Computed values

1. Sr2AgAuO4 (C2/m): r²SCAN constant-volume specific heat (Cv, 298 K) 0.314 J g⁻¹ K⁻¹
2. monoclinic Ba2Ni(BO3)2 (#12): r²SCAN+U constant-volume specific heat (Cv, 298 K) 0.424 J g⁻¹ K⁻¹
3. TiAt2 (P-3m1): r²SCAN+rVV10 constant-volume specific heat (Cv, 298 K) 0.156 J g⁻¹ K⁻¹
4. monoclinic Ba3Sr2Si2N6 (#15): r²SCAN constant-volume specific heat (Cv, 298 K) 0.348 J g⁻¹ K⁻¹
5. YRhTe (F-43m): r²SCAN constant-volume specific heat (Cv, 298 K) 0.225 J g⁻¹ K⁻¹
6. PbTi3O7 (P21/m): r²SCAN constant-volume specific heat (Cv, 298 K) 0.455 J g⁻¹ K⁻¹
7. monoclinic NdNbO4 (neodymium niobate) (#15): r²SCAN constant-volume specific heat (Cv, 298 K) 0.382 J g⁻¹ K⁻¹
8. trigonal Na3RhCl6 (sodium hexachlororhodate) (#163): r²SCAN constant-volume specific heat (Cv, 298 K) 0.606 J g⁻¹ K⁻¹
9. orthorhombic Li2SnTeO6 (#34): r²SCAN constant-volume specific heat (Cv, 298 K) 0.512 J g⁻¹ K⁻¹
10. tetragonal RhNbO4 (#109): r²SCAN constant-volume specific heat (Cv, 298 K) 0.423 J g⁻¹ K⁻¹
11. beta-lead monoxide: r²SCAN+rVV10 constant-volume specific heat (Cv, 298 K) 0.198 J g⁻¹ K⁻¹
12. hexagonal MgMoN2 (#194): r²SCAN constant-volume specific heat (Cv, 298 K) 0.453 J g⁻¹ K⁻¹
13. tetragonal NiAlCrO4 (#76): r²SCAN+U constant-volume specific heat (Cv, 298 K) 0.606 J g⁻¹ K⁻¹
14. monoclinic Ba2SrY2Cu2PtO10 (#12): r²SCAN constant-volume specific heat (Cv, 298 K) 0.362 J g⁻¹ K⁻¹
15. CaCu3Sn4O12 (Im-3): r²SCAN constant-volume specific heat (Cv, 298 K) 0.429 J g⁻¹ K⁻¹
16. orthorhombic Cd2OS (#36): r²SCAN constant-volume specific heat (Cv, 298 K) 0.329 J g⁻¹ K⁻¹
17. monoclinic ZnSiAsP (#9): r²SCAN constant-volume specific heat (Cv, 298 K) 0.434 J g⁻¹ K⁻¹
18. monoclinic Ba2LaCu5S6 (#12): r²SCAN constant-volume specific heat (Cv, 298 K) 0.356 J g⁻¹ K⁻¹
19. trigonal Li2CeBr6 (#162): r²SCAN+rVV10 constant-volume specific heat (Cv, 298 K) 0.341 J g⁻¹ K⁻¹
20. orthorhombic Si(NH3)2F4·2NH3 (#64): r²SCAN+rVV10 constant-volume specific heat (Cv, 298 K) 1.41 J g⁻¹ K⁻¹
21. orthorhombic CoPdPt2O6 (#65): r²SCAN+U constant-volume specific heat (Cv, 298 K) 0.277 J g⁻¹ K⁻¹
22. monoclinic potassium chromium trifluoride: r²SCAN+U constant-volume specific heat (Cv, 298 K) 0.751 J g⁻¹ K⁻¹
23. cubic Li2ZnCl4 (dilithium tetrachlorozincate) (#227): r²SCAN constant-volume specific heat (Cv, 298 K) 0.732 J g⁻¹ K⁻¹
24. monoclinic CsNa2Cl3·2H2O (#15): r²SCAN constant-volume specific heat (Cv, 298 K) 0.675 J g⁻¹ K⁻¹
25. orthorhombic Sr2AgF6 (#64): r²SCAN constant-volume specific heat (Cv, 298 K) 0.508 J g⁻¹ K⁻¹
26. monoclinic MgInF3 (#12): r²SCAN+rVV10 constant-volume specific heat (Cv, 298 K) 0.547 J g⁻¹ K⁻¹
27. rhombohedral CaBi2Te4 (#166): r²SCAN+rVV10 constant-volume specific heat (Cv, 298 K) 0.177 J g⁻¹ K⁻¹
28. Mg3CdSe4 (P-43m): r²SCAN+rVV10 constant-volume specific heat (Cv, 298 K) 0.370 J g⁻¹ K⁻¹
29. monoclinic K2NbF7 (potassium heptafluoroniobate(V)) (#14): r²SCAN constant-volume specific heat (Cv, 298 K) 0.692 J g⁻¹ K⁻¹
30. tetragonal ordered Sr0.5Ca0.5S (#129): r²SCAN+rVV10 constant-volume specific heat (Cv, 298 K) 0.485 J g⁻¹ K⁻¹
31. Li2CrCl4 (C2/m): r²SCAN+U constant-volume specific heat (Cv, 298 K) 0.781 J g⁻¹ K⁻¹
32. tetragonal Rb2CoF4 (#139): r²SCAN+U constant-volume specific heat (Cv, 298 K) 0.522 J g⁻¹ K⁻¹